Computed values

Formula & Symmetry & Functional & Remark & ΔE_mix vs. I4/mmm CeAu2Ge2 and I4/mmm SrAu2Ge2 [meV atom⁻¹] \\
\hline
orthorhombic SrCe2Au6Ge6 & Fmmm & PBEsol & doubtful: the cell and its end members may not have kept one structure & 3.743 \\